Calculated properties

Pt2Sn [I4/mmm], (100) surface, 7.8 Å film by HSE06 (remark: doubtful: it includes the strain energy of another functional's geometry) -> specific surface energy 1.39 J m⁻²
Zr3CAs [Cmcm], (110) surface, 6.6 Å film by HSE06 -> E$_{vac}$ − E$_F$ 3.29 eV
Cu$_3$Ni [R-3m], substitutional platinum on the copper site ($\mathrm{Pt_{Cu}}$) (site 3 of 4), 4.17% Pt doping by r²SCAN+SOC -> near-Fermi-level density of states (DOS, window half-width ≈ 0.4 eV) 0.616 states/eV per atom
In2Ga2Se5Te [P1], neutral In interstitial, 30-atom cell by optB88-vdW -> calculated highest occupied to lowest unoccupied eigenvalue gap 0.000 eV